DFT results

HSE06+D3(BJ) predicts that HfZrTi2Se2Te6 in Pm (superlattice with a 1 + 1 repeat) has a calculated bandgap of 0.00 eV.

r2SCAN gives IrSnPb in P4/nmm (1 + 1 superlattice) an average volume per atom of 23.1 Å³ per atom.